DFT results

Compound; Case; Theory; Result
gaseous Te(SiMe3)Cl; name: chloro(trimethylsilyl)tellurium; ωB97M-V//ωB97X-D3(BJ); "Te 5p share of the orbital emptied by vertical ionization 84 %; Cl 3p share of the orbital emptied by vertical ionization 11 %; root-mean-square radius of the orbital emptied by vertical ionization 1.8 Å"
gaseous TeMeBr; name: bromo(methyl)tellurium; ωB97M-V//ωB97X-D3(BJ); "Te 5p share of the orbital emptied by vertical ionization 84 %; Br 4p share of the orbital emptied by vertical ionization 14 %; root-mean-square radius of the orbital emptied by vertical ionization 1.8 Å"
gaseous TeI; name: tellurium monoiodide; ωB97M-V//ωB97X-D3(BJ); "Te 5p share of the orbital emptied by vertical ionization 82 %; I 5p share of the orbital emptied by vertical ionization 18 %; root-mean-square radius of the orbital emptied by vertical ionization 1.9 Å"
gaseous TeMe2; name: dimethyltellurium; ωB97M-V//ωB97X-D3(BJ); "Te 5p share of the orbital emptied by vertical ionization 94 %; H 1s share of the orbital emptied by vertical ionization 5 %; root-mean-square radius of the orbital emptied by vertical ionization 1.7 Å"